[vdW-DF-C09] tetragonal CdZn₂Te₃ (I4̄m2, #119): E_f = -0.26 eV atom⁻¹
[rSCAN] sphalerite ZnSe, -1.6% isotropic strain within the (001) plane: calculated Eg^dir = 1.893 eV [experiment: unstrained ZnSe (zincblende, F-43m): band gap 2.82 eV (0 K)]